Simulation summary

With rev-vdW-DF2, we obtain for a chlorine dopant on a sulfur site (5-fold site) in LiScTaS4 (P2/m) (Cl doping level: 12.5%) a density of states within about 0.4 eV of the Fermi energy of 0.253 states/eV per atom. Calculations on Pb2TiTaO6 (P4/mmm) with r²SCAN yield a density of states within about 0.4 eV of the Fermi energy of 0.283 states/eV per atom. With r²SCAN, we obtain for a sulfur dopant on an arsenic site in GaBPAs (R3m) (1 out of 7) a density of states within about 0.4 eV of the Fermi energy of 0.188 states/eV per atom. Calculations on a boron dopant on a carbon site in Mo2GaC MAX phase ((0001) biaxial strain ε_∥ = -0.75% (ordered-cell indexing), 25% B) with r²SCAN yield a density of states within about 0.4 eV of the Fermi energy of 0.533 states/eV per atom.